Crystal  Case  Method  Remark  E_sol per Al (corundum + HF → monoclinic ZrO2 + H2O) [eV per Al]  abs. change in face-to-face E_vac offset (doped vs. undoped) [eV]
isolated slab with 6 metal-atom layers built from bulk P21/c ZrO2 in the (-111) orientation  bare, doped with 1 Al for Zr and 1 F for O per 44 Å² cell, dopants in the middle layers  r²SCAN on r²SCAN+rVV10 geometries  not checked against measurements  0.447  0.04